Simulation summary

B3LYP predicts that monoclinic Ga$_3$Al$_5$In$_2$Sb$_{10}$ (space group No. 6) (remark: doubtful: it includes the strain energy of another functional's geometry) has an InGa$_4$Sb$_5$–InAl$_4$Sb$_5$ mixing energy (R3m endmembers as reference) of 1.841 meV per atom.
r2SCAN meta-GGA predicts that InAlGa3Sb5 (space group Pm) (remark: doubtful: it includes the strain energy of another functional's geometry) has an InGa$_4$Sb$_5$–InAl$_4$Sb$_5$ mixing energy (R3m endmembers as reference) of 0.899 meV per atom.